{"compound": "MgF2(110)", "system": "reaction Mg(N2H4)* + 2 F* → Mg vacancy + MgF2(N2H4)(g) at a top Mg atom (originally bonded to 5 F), 1.58 nm² cell", "method": "r²SCAN+rVV10", "remark": "not checked against measurements", "energy to desorb the etch product [eV]": 6.95}
{"compound": "MeOH adsorbed on Ge(111), with one Cl on each top Ge atom", "system": "coverage 0.80 per nm², intact", "method": "r²SCAN+rVV10", "surface deformation energy [eV]": 0.00, "E(adsorbate in adsorbed geometry) − E(relaxed free adsorbate) [eV]": 0.00, "E_int between the deformed adsorbate and surface [eV]": -0.22, "nonlocal correlation contribution to the adsorption energy (dispersion) [eV]": -0.11, "ZPE change on adsorption [eV]": 0.02, "highest harmonic ν̃ of the adsorbate [cm^-1]": 3791}
{"compound": "the reaction SiH2Cl2* → SiH2Cl* + Cl* on Ni-terminated δ-Ni2Si(100) (axes b < a < c) precovered with 13.4 Si per nm²", "system": "1.05 nm² cell", "method": "RPBE//rev-vdW-DF2", "remark": "the surface itself rearranges; the reactant is unbound in this method, so this means little", "activation barrier relative to the adsorbed reactant [eV]": 0.44}
{"compound": "V_Si near the polar-face nitrided SiO2–4H-SiC interface", "system": "1.3 Å into the 4H-SiC from interface 2, the C face, (000-1), of 4H-SiC against nitrided SiO2, at a site bonded to 2 C + 2 N", "method": "HSE", "remark": "one site in one model; this method missed its lab check", "isotropic C-13 hyperfine coupling of the atom with the most spin at charge state -1 [MHz]": 137.9}
{"compound": "amorphous Ga-Zn mixed oxide with a molar Ga-to-Zn ratio of 1:1", "system": "Ga atom (bonded to 4 O; 3.54 Å from the defect) at an O vacancy holding one H (charge -1; as H on metal; the missing O was bonded to 2 Ga and 1 Zn; nearest metals Ga at 1.9 Å, Zn at 2.1 Å, Ga at 2.6 Å, Zn at 3.0 Å and Zn at 3.1 Å)", "method": "r²SCAN", "remark": "not checked against measurements; a learned potential made the glass; metals trap two of the electrons; without the cell's charged background, about 0.2 eV higher per unit of positive charge; with the core hole its sign may differ", "initial-state Ga 1s core-level binding energy shift relative to the Ga average in the defect-free film [eV]": -0.24, "initial-state Ga 1s core-level shift (CLS) from the same atom's binding energy in the pristine structure [eV]": -0.02}
{"compound": "AlN(10-10) passivated with one NH2 group on every outermost Al and one H atom on every outermost N", "system": "band of the C-C stretch of CH3 bonded to C (mixed with the N-C stretch of CH2 bonded to C and N; rock of CH3 bonded to C; the lower in wavenumber of 2 such; 3 modes per cell) at the reacting site after the step N-H* + Hf(NEtMe)4 → N-Hf(NEtMe)3* + HNEtMe, simulation cell of 0.9 nm²", "method": "r²SCAN+rVV10", "remark": "the product may have lower forms", "⟨d⟩ of the stretching bonds [Å]": 1.527}
{"compound": "P diffusion into the Si-terminated hexagonal MoSi2(10-11) surface", "system": "P coverage 1.4 × 10¹⁴ cm⁻², on-surface → subsurface (to 2.15 Å depth), lowest-energy site for each", "method": "rev-vdW-DF2", "remark": "not checked against measurements; the saddle leads to a state with a displaced host atom", "overall activation energy (no ZPE) [eV]": 4.46, "zero-point energy correction to the barrier [eV]": 0, "rate prefactor ν at 300 °C [s⁻¹]": 2.6e+12}
{"compound": "carbon-doped oxide (SiCOH) with one CH3 for every three Si (amorphous Si30C10O55H30 model)", "system": "reaction Si-O + HBr → Si-Br + H-O of one molecule with one Si-O bond, for one 1.65 Å Si–O bond selected for low transition-state energy, attacked Si coordinated by 3 O and 1 C, leaving O by 2 Si, Si–O–Si angle 122°", "method": "PBE0-D3(BJ) on r²SCAN+rVV10 geometries", "remark": "barely checked against measurements; the glass is a bond-switching model; probably about 0.2 eV too low, to judge by coupled cluster on molecules", "ETS (vs. free gas + empty glass) [eV]": 0.71, "Ea (from the molecule's lowest state next to the bond) [eV]": 1.19}
{"compound": "amorphous HfO2/amorphous InGaZn4O7 heterostructure", "system": "O vacancy (charge +2; 3.1 Å into the amorphous HfO2 from the interface; nearest its centre are O at 1.4 Å, Hf at 1.9 Å and O at 2.2 Å) in a stack", "method": "PBEsol on HSE06 geometries", "remark": "atoms' shifts narrowly missed their lab check; one small model of the interface; includes a wider rearrangement of the stack", "defect-induced initial-state ΔEB(O 1s) for one atom at a distance of 1.4 Å from the defect center [eV]": 0.83, "defect-induced initial-state ΔEB(Hf 4f) for one atom at a distance of 1.9 Å from the defect center [eV]": 0.15, "initial-state contribution to the defect-induced O 1s binding-energy shift ΔEB of an individual atom 2.2 Å from the defect center (algebraically lower of 2 distinct shifts at that distance) [eV]": 0.34, "defect-induced initial-state O 1s binding-energy shift for one atom 2.2 Å from the defect center (higher-valued of 2 site types at that distance) [eV]": 0.44, "defect-induced initial-state ΔEB(Zn 2p) for one atom at a distance of 2.3 Å from the defect center [eV]": 0.56, "defect-induced initial-state ΔEB(Hf 4f) for one atom at a distance of 2.3 Å from the defect center [eV]": 0.27}
{"compound": "reaction 1/2 [RuCl2(CO)3]2(g) + 7 AlH3(N(CH3)3)(g) → RuAl6(s) + AlHCl2(g) + 7 N(CH3)3(g) + 3 CO(g) + 10 H2(g)", "method": "rev-vdW-DF2", "remark": "this method missed its lab check, putting depositions too far uphill", "ΔE_rxn (electronic) [eV]": -0.59, "reaction Gibbs energy at 200 °C with all gaseous species at partial pressures of 1 bar [eV]": -9.38, "reaction Gibbs energy at 300 °C with all gaseous species at partial pressures of 1 bar [eV]": -11.07, "reaction Gibbs energy at 400 °C with all gaseous species at partial pressures of 1 bar [eV]": -12.77}
{"compound": "non-polar orthorhombic (Pbcn) Hf0.5Zr0.5O2 with S on 6.25% of the anion sites", "system": "stress-free, one quasi-random Hf16Zr16O60S4 cell", "method": "r²SCAN", "remark": "not checked against measurements", "minimum pseudocubic lattice parameter [Å]": 5.044, "intermediate edge length of the pseudocubic cell [Å]": 5.259, "largest pseudocubic lattice parameter [Å]": 5.745}
{"compound": "a single Co adatom on Cu(111) with Mg in a quarter of its top layer", "method": "r²SCAN+rVV10", "remark": "this method missed its lab check on metal adatoms; the added element's arrangement is assumed", "energy change on adsorbing an isolated atom on the surface (negative if bound) [eV]": -3.374}
{"compound": "clean (110) surface of molybdenum", "system": "C atom (bonded to 3 C and O) of intact adsorbed tBuOH, surface concentration Γ = 0.89 nm⁻²", "method": "r²SCAN ΔSCF on r²SCAN+rVV10 geometries", "remark": "not checked against measurements", "core-level C 1s binding-energy shift (relative to C bonded to O and 3 C in gaseous tBuOH, after adding the adsorbate-free surface's work function) [eV]": -0.44, "initial-state part of the C 1s shift (relative to C bonded to O and 3 C in gaseous tBuOH, after adding the adsorbate-free surface's work function) [eV]": 2.03, "final-state (screening) part of the C 1s shift (relative to C bonded to O and 3 C in gaseous tBuOH, after adding the adsorbate-free surface's work function) [eV]": -2.47}
{"compound": "luzonite Ga3AlAs4", "space_group": "P-43m", "system": "Ru on Ga's site, an ordered alloy", "method": "G0W0@r²SCAN + r²SCAN relaxation energies", "remark": "less sure for a partly filled d or f shell; not converged with the cell's size; not checked against measurements", "charge-state transition level (0/+) referenced to the VBM [eV]": 0.90}
{"compound": "zinc-blende Si0.5Ge0.5", "system": "B_Ge-Va_Si, an ordered alloy, charge -1, C3v symmetry, local vibrational mode: the 2nd highest of 3, in a phonon gap", "method": "r²SCAN", "remark": "the ground state's spin is unsure; another spin is lower in r2SCAN", "mode kinetic energy fraction on the defect B": 0.40, "fraction of the mode's kinetic energy on a Si atom 2.03 Å from the defect's B atom (largest fraction among 3 such atoms)": 0.12, "2nd highest kinetic energy distribution (KED) fraction among the 3 silicon atoms 2.03 Å from the defect's boron": 0.11, "fraction of the mode's kinetic energy on a Si atom 2.03 Å from the defect's B atom (3rd largest fraction among 3 such atoms)": 0.11, "fraction of the mode's kinetic energy on a nearby Ge atom (largest contribution among 3 such atoms)": 0.07, "modal KE fraction (nearby Ge, 2nd highest value of 3)": 0.06}
{"compound": "coherent, periodic (111) multilayer of perovskite-phase CaTiO3 and CaZrO3", "system": "1:1 cation layers per repeat, no external stress", "method": "HSE06 on r²SCAN+rVV10 geometries", "remark": "not checked against measurements", "E_form from 0.5 perovskite-type CaTiO3 and 0.5 perovskite-type CaZrO3 [meV per formula unit]": 60.3}
{"compound": "clean (110) surface of tungsten", "system": "C atom (bonded to 3 H and N; one of 9 alike) of intact adsorbed Ta(NMe2)5, surface concentration Γ = 0.88 nm⁻²", "method": "RPBE ΔSCF on r²SCAN+rVV10 geometries", "remark": "its lab check passed, but had no case like this; partly dissociated, with a bond stretched by over 18%; at best metastable, as a reacted form is lower", "C 1s core-level binding energy relative to EF (calibrated against one experimental peak) [eV]": 285.16}
{"compound": "amorphous In-Zn mixed oxide with a molar In-to-Zn ratio of 1:3", "system": "Zn atom (bonded to 4 O; 3.27 Å from the defect) at interstitial H (charge +1; as a hydroxyl; nearest metals Zn at 2.3 Å, Zn at 2.4 Å, In at 2.6 Å, In at 2.8 Å and In at 2.9 Å)", "method": "r²SCAN", "remark": "not checked against measurements; a learned potential made the glass; without the cell's charged background, about 0.2 eV higher per unit of positive charge; with the core hole its sign may differ", "initial-state Zn 1s core-level binding energy shift relative to the Zn average in the defect-free film [eV]": 0.04, "initial-state Zn 1s core-level shift (CLS) from the same atom's binding energy in the pristine structure [eV]": 0.25}
{"compound": "α-cristobalite SiO2(101) with 4.9 Cl per nm²", "system": "Al atom (in C2H6Al; bonded to 2 C, and to Cl of the surface) of reacted AlMe3 (split into C2H6AlCl (with Cl from the slab, with no bond to the surface) and CH3 (on Si)), coverage 0.61 per nm²", "method": "r²SCAN on r²SCAN+rVV10 geometries", "remark": "other products may be lower", "initial-state Bader charge of Al (no core hole) [e]": 2.28, "net Bader charge of the core-ionized aluminum atom, core-hole charge included [e]": 2.31, "ΔN_Bader of the adsorbate (core-hole state minus ground state, overestimates charge transfer)": 0.36}
{"compound": "hafnon (HfSiO4)", "system": "point defect La_Hf, charge +1, spin 1, about C1 symmetry, nucleus: O with 1 Si at 1.66 Å and 2 Hf at 2.19 to 2.29 Å, 2.25 Å from the atom with the most spin", "method": "HSE", "remark": "the defect's images may have set the spin's place", "¹⁷O A-tensor eigenvalue of smallest magnitude [MHz]": 1.45, "¹⁷O principal hyperfine coupling constant (middle by magnitude) [MHz]": 2.16, "principal component of A(¹⁷O) with the largest absolute value [MHz]": -84.9, "core correction A1c to the ¹⁷O Fermi-contact hyperfine coupling [MHz]": 24.4}
{"compound": "monoclinic HfO2", "space_group": "P21/c", "system": "Al on Hf's site next to W on Hf's site, charge 0, spin 1/2, about C1 symmetry, nucleus: O with 1 W at 1.93 Å and 2 Hf at 2.16 Å, 1.93 Å from the atom with the most spin", "method": "DD-PBE0 on HSE06 geometries", "¹⁷O hyperfine coupling (Axx + Ayy + Azz)/3 [MHz]": 3.12, "¹⁷O dipolar hyperfine coupling T (A∥ = a_iso + 2T) [MHz]": -5.73, "spin density integrated over the atom's Voronoi cell [electrons]": 0.033}
{"compound": "amorphous In-Ga mixed oxide with a molar In-to-Ga ratio of 1:5", "system": "O atom (bonded to 3 Ga at 1.85 to 1.90 Å), pristine structure from quench run 5", "method": "r²SCAN with semicore states", "remark": "such values missed their lab check; a learned potential made the glass", "¹⁷O NMR quadrupolar coupling parameter C_Q [MHz]": 4.11}
{"compound": "gallium-doped, cation-deficient ZnO, hexagonal BN-like polymorph with planarity enforced, 8.33% dopant and 4.17% compensating vacancies on cation sites", "system": "fully relaxed, single Zn42Ga4O48 SQS", "method": "r²SCAN+rVV10", "average Bader charge per Zn atom [e]": 1.31, "average Bader charge per Ga atom [e]": 1.94, "average Bader charge per O atom [e]": -1.31}
{"compound": "ligand dissociation Ir(CH3C(O)CHC(CH2)O)(CO)2* → Ir(CO)2* + CH3C(O)CHC(CH2)O* on the (100) facet of Ir", "method": "rev-vdW-DF2", "remark": "this method missed its lab check; no saddle was found on the path", "activation energy along the proposed path, from the adsorbed reactant [eV]": 0.50}
{"compound": "the transition state for diffusion of O into the Pd(111) surface", "system": "the most weakly bound atom of an adsorbed layer of 5.0 O atoms/nm² (3 per cell), with the others left on the surface, between its most stable site up to 2.15 Å deep and that 2.15 to 4.3 Å deep", "method": "rev-vdW-DF2", "vertical position of O above the clean surface's outermost atoms [Å]": -1.97, "nearest O–Pd separation [Å]": 1.89, "r(O···O) to the closest other O in the layer [Å]": 3.15, "Bader charge of the oxygen atom [e]": -0.72}
{"compound": "As vacancy close to the interface between Al2O3 and the As-terminated In0.5Ga0.5As(001) surface", "system": "3.8 Å into the In0.5Ga0.5As from interface 1, the upper As-terminated (001) face of In0.5Ga0.5As against Al2O3, site bonded to 2 Ga + 2 In", "method": "HSE", "remark": "one site in one model; includes a wider rearrangement of the stack; not converged with the cell's size; this method missed its lab check", "thermodynamic charge transition level ε(+1/-1) referenced to the In0.5Ga0.5As valence band maximum [eV]": 0.48, "EC − Et (+1/-1, In0.5Ga0.5As) [eV]": 0.04, "+1/-1 trap level above the valence band edge of amorphous Al2O3 [eV]": 4.55, "EC − Et (+1/-1, a-Al2O3) [eV]": 0.89}
{"compound": "bare alpha-Al2O3 (0001)", "system": "surface O atom (bonded to 3 Al, and to In of the adsorbate; 0.1 Å below the adsorbate-free surface's top heavy atom; one of 3 alike) beside intact adsorbed InCl3, surface concentration Γ = 0.73 nm⁻²", "method": "HSE06 ΔSCF on r²SCAN+rVV10 geometries", "remark": "its lab check passed, but had no case like this", "O 1s core-level binding energy (CLBE, from the surface's pre-adsorption vacuum level, aligned to one measured peak) [eV]": 536.09, "EB(O 1s) − EB(substrate O 1s) [eV]": 0.86}
{"compound": "AbbA/BaC-stacked PtSSe over GaS (Se, Pt and S planes from the bottom up)", "system": "stacking listed bottom to top, anions in uppercase, layers strained to a common in-plane lattice constant", "method": "rev-vdW-DF2", "remark": "not checked against measurements; sensitive to the choice of valence shells", "vdW gap d_vdW (atomic plane to atomic plane) [Å]": 3.163}
{"compound": "Mg/Si co-substituted wurtzite Al0.67Sc0.33N with cation-site fractions of 2.08% Mg and 2.08% Si", "system": "σ = 0, Al30Sc16SiMgN48 SQS (one configuration), lowest path found for P reversal of 48 f.u., no constraint on the path", "method": "r²SCAN+rVV10", "volume per cation at the transition state [Å^3]": 23.11, "c/a (TS)": 1.489, "calculated bandgap (at the transition state) [eV]": 3.02}
{"compound": "process e⁻ + Pt(OH)(Me-amd)(g) → Pt(OH)(g) + Me-amd⁺(g, rearranged) + 2 e⁻", "system": "Me-amd: N,N'-dimethylacetamidinato", "method": "ωB97M-V//ωB97X-D3(BJ)", "remark": "not checked against measurements", "Eth (thermochemical, 0 K) [eV]": 11.96}
{"compound": "intermediate in the aqueous cleavage of the Si-Si bond of SiF3-Si(OH)3 (a cluster model of silicon) by water", "system": "3 further explicit waters, in pure water, associative path; at this point: adduct", "method": "ωB97M-V/SMD//B3LYP-D4", "Si-Si Wiberg bond order (bond to the leaving group)": 0.80, "intrinsic atomic orbital (IAO) charge on the Si center [e]": 1.55, "intrinsic atomic orbital (IAO) charge of the departing silicon [e]": 1.44, "new-bond Si–O Wiberg index": 0.65}
{"compound": "monoclinic ZrO2", "system": "C_O-Cl_O, charge -2, spin 1/2, on the O site with 4 Zr at a mean 2.21 Å and the O site with 3 Zr at a mean 2.09 Å, about C1 symmetry, nucleus: Zr with 7 O at 2.06 to 2.28 Å, 3.11 Å from the atom with the most spin", "method": "HSE", "remark": "not checked against measurements; the sign means little, as η is near 1", "e²qQ/h (⁹¹Zr) [MHz]": 7.17, "nuclear quadrupole coupling asymmetry η": 0.98}